When monoclinic Br2Pd3S4 [C2/m] is calculated with optB86b-vdW, the computed E_g is 0.40 eV. We ran hybrid DFT (HSE06) on rhombohedral SiTe3Y [R-3] and found that its computed E_g is 1.60 eV. We ran r2SCAN+D4 on Cl2·H2O [P21] and found that its computed E_g is 3.15 eV. When trigonal CdLiP7 [P321] is calculated with DFT (r2SCAN), the computed E_g is 2.15 eV.